Simulation summary

Cu(111)-supported Ta2 cluster, lowest-energy flat-lying configuration by r2SCAN+rVV10 => shortest Ta-Ta internuclear distance in the cluster 2.32 Å, min. distance to a surface copper atom 2.49 Å, net Bader charge of the cluster 0.95 e, Hirshfeld-partitioned net spin moment on the supported cluster 0.5 Bohr magnetons, binding energy of the cluster to the surface, relative to the free cluster in the same frozen geometry (positive if bound) 6.56 eV
Ta_6 on single-layer WSe2, lowest-energy flat-lying configuration by r2SCAN+rVV10 => shortest Ta-Ta internuclear distance in the cluster 2.38 Å, min. distance to a surface selenium atom 2.57 Å, net Bader charge of the cluster 1.36 e, Hirshfeld-partitioned net spin moment on the supported cluster 2.2 Bohr magnetons, binding energy of the cluster to the surface, relative to the free cluster in the same frozen geometry (positive if bound) 5.13 eV
Ta_2/α-Al2O3(0001) (clean surface), minimum-energy piled-up or vertical arrangement by r2SCAN+rVV10 => shortest Ta-Ta internuclear distance in the cluster 2.37 Å, min. distance to a surface oxygen atom 2.03 Å, net Bader charge of the cluster 0.46 e, Hirshfeld-partitioned net spin moment on the supported cluster 1.8 Bohr magnetons, binding energy of the cluster to the surface, relative to the free cluster in the same frozen geometry (positive if bound) 4.75 eV
a 4-atom Ta cluster on α-cristobalite SiO2(101) with 4.9 single silanols per nm², lowest heaped or upright form by r2SCAN+rVV10 => shortest Ta-Ta internuclear distance in the cluster 2.51 Å, min. distance to a surface oxygen atom 2.12 Å, net Bader charge of the cluster 1.24 e, Hirshfeld-partitioned net spin moment on the supported cluster 0.0 Bohr magnetons, binding energy of the cluster to the surface, relative to the free cluster in the same frozen geometry (positive if bound) 2.59 eV
a 6-atom Ta cluster on monolayer 1T-HfS2, lowest heaped or upright form by r2SCAN+rVV10 => shortest Ta-Ta internuclear distance in the cluster 2.39 Å, min. distance to a surface sulfur atom 2.35 Å, net Bader charge of the cluster 3.32 e, Hirshfeld-partitioned net spin moment on the supported cluster 0.0 Bohr magnetons, binding energy of the cluster to the surface, relative to the free cluster in the same frozen geometry (positive if bound) 10.22 eV
graphene-supported Ta_5 cluster, minimum-energy piled-up or vertical arrangement by r2SCAN+rVV10 => shortest Ta-Ta internuclear distance in the cluster 2.61 Å, min. distance to a surface carbon atom 2.33 Å, net Bader charge of the cluster 1.91 e, Hirshfeld-partitioned net spin moment on the supported cluster 1.6 Bohr magnetons, binding energy of the cluster to the surface, relative to the free cluster in the same frozen geometry (positive if bound) 3.72 eV
a 5-atom Ta cluster on bare monoclinic HfO2(-111), lowest heaped or upright form by r2SCAN+rVV10 => shortest Ta-Ta internuclear distance in the cluster 2.57 Å, min. distance to a surface oxygen atom 2.05 Å, net Bader charge of the cluster 1.07 e, Hirshfeld-partitioned net spin moment on the supported cluster 0.8 Bohr magnetons, binding energy of the cluster to the surface, relative to the free cluster in the same frozen geometry (positive if bound) 8.81 eV
Ta5 cluster adsorbed on clean TiC(100), lowest-energy flat-lying configuration by r2SCAN+rVV10 => shortest Ta-Ta internuclear distance in the cluster 2.49 Å, min. distance to a surface carbon atom 1.99 Å, net Bader charge of the cluster 2.18 e, Hirshfeld-partitioned net spin moment on the supported cluster 1.3 Bohr magnetons, binding energy of the cluster to the surface, relative to the free cluster in the same frozen geometry (positive if bound) 17.24 eV
Ta_2 on single-layer WS2, lowest-energy flat-lying configuration by r2SCAN+rVV10 => shortest Ta-Ta internuclear distance in the cluster 2.35 Å, min. distance to a surface sulfur atom 2.31 Å, net Bader charge of the cluster 1.13 e, Hirshfeld-partitioned net spin moment on the supported cluster 0.4 Bohr magnetons, binding energy of the cluster to the surface, relative to the free cluster in the same frozen geometry (positive if bound) 3.18 eV
W(110)-supported Ta6 cluster, lowest-energy flat-lying configuration by r2SCAN+rVV10 => shortest Ta-Ta internuclear distance in the cluster 2.71 Å, min. distance to a surface tungsten atom 2.57 Å, net Bader charge of the cluster 1.15 e, Hirshfeld-partitioned net spin moment on the supported cluster 1.6 Bohr magnetons, binding energy of the cluster to the surface, relative to the free cluster in the same frozen geometry (positive if bound) 28.38 eV
Ir(111)-supported Ta5 cluster, lowest-energy flat-lying configuration by r2SCAN+rVV10 => shortest Ta-Ta internuclear distance in the cluster 2.78 Å, min. distance to a surface iridium atom 2.44 Å, net Bader charge of the cluster 3.99 e, Hirshfeld-partitioned net spin moment on the supported cluster 2.4 Bohr magnetons, binding energy of the cluster to the surface, relative to the free cluster in the same frozen geometry (positive if bound) 25.10 eV
Ta_5 cluster adsorbed on bare tetragonal W2N(001) adopting the β-Mo2N structure, minimum-energy piled-up or vertical arrangement by PBEsol (remark: the surface is metastable, as it has a lower form) => shortest Ta-Ta internuclear distance in the cluster 2.54 Å, min. distance to a surface nitrogen atom 2.03 Å, net Bader charge of the cluster 1.65 e, Hirshfeld-partitioned net spin moment on the supported cluster 0.0 Bohr magnetons, binding energy of the cluster to the surface, relative to the free cluster in the same frozen geometry (positive if bound) 19.94 eV
Ta2 cluster on freestanding monolayer MoS2 with one in 16 top S atoms missing, lowest-energy flat-lying configuration by r2SCAN+rVV10 (remark: the flat form isn't level) => shortest Ta-Ta internuclear distance in the cluster 2.45 Å, min. distance to a surface sulfur atom 2.41 Å, net Bader charge of the cluster 1.42 e, Hirshfeld-partitioned net spin moment on the supported cluster 1.3 Bohr magnetons, binding energy of the cluster to the surface, relative to the free cluster in the same frozen geometry (positive if bound) 7.94 eV
Ru(0001)-supported Ta5 cluster, lowest-energy flat-lying configuration by r2SCAN+rVV10 => shortest Ta-Ta internuclear distance in the cluster 2.73 Å, min. distance to a surface ruthenium atom 2.37 Å, net Bader charge of the cluster 3.16 e, Hirshfeld-partitioned net spin moment on the supported cluster 0.0 Bohr magnetons, binding energy of the cluster to the surface, relative to the free cluster in the same frozen geometry (positive if bound) 25.88 eV
a 2-atom Ta cluster on Ti(0001), lowest flat-lying form by PBEsol (remark: includes a change of the slab's own moment; the program warned about an electronic state; the slab's magnetism may be an artefact) => shortest Ta-Ta internuclear distance in the cluster 2.52 Å, min. distance to a surface titanium atom 2.58 Å, Hirshfeld-partitioned net spin moment on the supported cluster 0.0 Bohr magnetons, binding energy of the cluster to the surface, relative to the free cluster in the same frozen geometry (positive if bound) 10.50 eV
Ta cluster of 2 atoms on θ-TaN(0001) with the next N layer fully replaced by NH, energetically lowest form found, including reactive binding to the surface by PBEsol (remark: it reacts with the surface, and a lower structure may well be missing; an idealized termination) => shortest Ta-Ta internuclear distance in the cluster 3.04 Å, min. distance to a surface hydrogen atom 1.82 Å, net Bader charge of the cluster 4.14 e, Hirshfeld-partitioned net spin moment on the supported cluster 0.0 Bohr magnetons, binding energy of the cluster to the surface, relative to the free cluster in the same frozen geometry (positive if bound) 15.87 eV
a 3-atom Ta cluster on bare wurtzite ZnO(10-10), lowest form found, including any reaction with the surface by r2SCAN+rVV10 (remark: may include a change of the surface itself; it reacts with the surface, and a lower structure may well be missing) => shortest Ta-Ta internuclear distance in the cluster 3.21 Å, min. distance to a surface oxygen atom 1.79 Å, net Bader charge of the cluster 7.19 e, Hirshfeld-partitioned net spin moment on the supported cluster 0.0 Bohr magnetons, binding energy of the cluster to the surface, relative to the free cluster in the same frozen geometry (positive if bound) 22.53 eV
2-atom Ta cluster on bare NiSi(010), in the setting Pnma, whose b is the shortest axis, energetically lowest form found, including reactive binding to the surface by r2SCAN+rVV10 (remark: may include a change of the surface itself; it reacts with the surface, and a lower structure may well be missing; the thin slab distorts; the surface is metastable, as it has a lower form) => shortest Ta-Ta internuclear distance in the cluster 2.85 Å, min. distance to a surface nickel atom 2.48 Å, net Bader charge of the cluster 1.92 e, Hirshfeld-partitioned net spin moment on the supported cluster 0.0 Bohr magnetons, binding energy of the cluster to the surface, relative to the free cluster in the same frozen geometry (positive if bound) 13.49 eV
supported Ta_3 cluster on bare TiN(111), Ti-terminated, lowest-energy flat-lying configuration by PBEsol (remark: includes a change of the slab's own moment; the slab's magnetism may be an artefact) => shortest Ta-Ta internuclear distance in the cluster 2.65 Å, min. distance to a surface titanium atom 2.60 Å, net Bader charge of the cluster -1.51 e, Hirshfeld-partitioned net spin moment on the supported cluster 0.0 Bohr magnetons, binding energy of the cluster to the surface, relative to the free cluster in the same frozen geometry (positive if bound) 12.28 eV